First-principles data

Q: What does r2SCAN give for Pb4MgTi2WO12 (space group Pmm2, orthorhombic)?
A: The crystallographic density Dx is 8.59 g cm⁻³, the signed distance to the hull of all other phases (positive above) is 22 meV per atom and the cohesive energy Ec is 5.52 eV atom⁻¹.